Computed values

Task: estimate the r2SCAN result for Ag at the (10-12)[1-210] symmetric tilt grain boundary in hcp Ru (one solute atom per 0.69 nm²) (remark: this method missed its lab check).
Answer: segregation energy from a substitutional site in bulk Ru (negative if bound) (most stable site) -0.64 eV